trigonal Nb6CN2 (P-31m, trigonal) was studied in r2SCAN, where its formation energy equals -0.9 eV/atom.

Within HSE06, a (001)-oriented surface of monoclinic NaO4I (C2/c, monoclinic) (8.8 Å film) is found to have an ionization potential (IP) of 9.6 eV.